| Formula | Symmetry | System | Functional | Remark | Principal ²⁷Al hyperfine value (smallest in size) [MHz] | Principal ²⁷Al hyperfine value (middle in size) [MHz] | Principal ²⁷Al hyperfine value (largest in size) [MHz] |
|---|---|---|---|---|---|---|---|
| wurtzite AlN | P63mc | B on Al's site next to Y on Al's site, charge +1, spin 1/2, about Cs symmetry, nucleus: Al with 4 N at 1.87 to 1.89 Å, 4.61 Å from the atom with the most spin, mean of 2 alike | HSE | the isotropic part lacks core polarization | 2.12 | 2.15 | 5.64 |